1. reaction MoH2Cp2* → MoH2(cyclo[CCHCHCHCH])(Cp)* + H* on Mo(321) precovered with 6.6 CO per nm², simulation cell of 1.67 nm² in the surface plane: RPBE//rev-vdW-DF2 (remark: an adsorbate's ring lies on the surface, and has nearly left its metal; the barrier may be too low, as DFT didn't follow the whole path; DFT didn't follow the whole path) activation barrier relative to the adsorbed reactant 1.18 eV
2. WOF3* → WOF2* + F* on O-precovered, Si-terminated tetragonal WSi2(112) (12.9 O/nm²), simulation cell of 1.24 nm² in the surface plane: RPBE//rev-vdW-DF2 (remark: the surface itself rearranges; the layer rearranges into a higher form than its reference, and a lower one may exist; may include a further rebuilding of the surface; a reactant or product has no intact minimum; further bonds break past the saddle) activation barrier relative to the adsorbed reactant 0.00 eV